Calculated properties

compound  symmetry  method  energy of mixing from CdSnAsSb and CdSnAsBi in the I212121 structure [meV/atom]
Cd2Sn2As2BiSb  C2  r²SCAN+SOC  1.600